Simulation summary

Si4O5N2 (amorphous), one H2O molecule, at one cell's lowest site, centred 2.26 Å from the nearest atom of the undisturbed glass, closest contact H to O 2.05 Å, at rest by r²SCAN+rVV10 (remark: a learned potential made the glass; for the intact gas, which may also react with the glass) => q_Bader(molecule) 0.01 e, maximum intramolecular bond distance 0.978 Å, largest atomic displacement u_max (glass atoms only) 0.27 Å, glass deformation energy E_def 0.72 eV
single gas-phase pair of neutral Xe and Pt atoms, lowest electronic state found, relative to the separate atoms by scalar-relativistic CCSD(T) (remark: not checked against measurements; lacks spin-orbit coupling, which matters here) => pair potential V(r) at r = 2 Å 2.249 eV, pair potential V(r) at r = 2.2 Å -0.022 eV, pair potential V(r) at r = 2.4 Å -0.636 eV
cuprite (dicopper oxide), Ga_Cu, in the growth that favours it most, with chemical potentials relative to the elements of -2.9 eV for Ga and 0 eV for Cu by r²SCAN with HSE06 band edges (remark: not checked against measurements) => formation energy in the +1 charge state with the Fermi level at the valence band maximum 2.18 eV, formation energy in the 0 charge state with the Fermi level at the valence band maximum 3.07 eV, formation energy (E_F = E_g/2) 3.07 eV
electron-impact ion-pair formation from gas-phase PF5 giving PF4⁺ and F⁻ by B2GP-PLYP-D3(BJ)//ωB97X-D3(BJ) (remark: not checked against measurements) => thermodynamic energy threshold E_thr at 0 K 9.70 eV